Simulation summary

Compound  Symmetry  System  measured  Method  Remark  Surface formation energy [J m⁻²]
NiYF5  C2/c  (110) slab, 10.1 Å thick  -  PBEsol  not the ground state  0.75
MgCdZnS3  P63mc  (10-10) surface, 3.4 Å film  -  r2SCAN+SOC  doubtful: it includes the strain energy of another functional's geometry  0.59
Sc2MgSe  R-3m  (11-20) slab, 3.6 Å thick  -  PET-OMat-S (machine-learned potential)  -  0.89
hcp aluminium  -  (10-11) slab, 6.5 Å thick  Al (Fm-3m): mean surface energy = 1.14 J/m² (at 23-32% of melting temperature, possibly oxidized surface, void annealing)  CHGNet 0.3.0 (machine-learned potential)  -  0.46
triiron aluminide  I4/mmm  (100) slab, 8.0 Å thick  -  HISS  doubtful: it includes the strain energy of another functional's geometry  1.66
RhCa2N2  I4/mmm  (001) slab, 12.2 Å thick  -  HSEsol  doubtful: it includes the strain energy of another functional's geometry  0.91
CuPdZrMg  F-43m  (110) slab, 6.8 Å thick  -  mBEEF  doubtful: it includes the strain energy of another functional's geometry  1.39
CaAg2Ga2  P4/nmm  (100) surface, 8.6 Å film  -  r2SCAN  doubtful: it includes the strain energy of another functional's geometry  0.92
Mo4Cr3  I4/mmm  (100) surface, 7.5 Å film  -  HISS  doubtful: it includes the strain energy of another functional's geometry  3.75
Ni8Co3  C2/m  (100) slab, 7.5 Å thick  -  HSE06  doubtful: it includes the strain energy of another functional's geometry  1.69
B19 MoRh  Pmma  (001) surface, 4.8 Å film  -  HSE06  doubtful: it includes the strain energy of another functional's geometry  2.49
ScGeTaO6  P42nm  (100) surface, 7.0 Å film  -  r2SCAN+D3(BJ)  -  1.43
Ga3Co4V  I4/mmm  (100) slab, 10.0 Å thick  -  PBEsol  -  1.87
Sr4Bi2O  I4mm  (100) surface, 9.9 Å film  -  MACE-MPA-0 (machine-learned potential)  doubtful  0.57
Fr2Pd3Te4  Fmmm  (110) surface, 6.0 Å film  -  MS0  doubtful: it includes the strain energy of another functional's geometry  0.52
AlZr6As2  P-62m  (10-10) slab, 6.3 Å thick  -  r2SCAN+D3(BJ)  -  2.03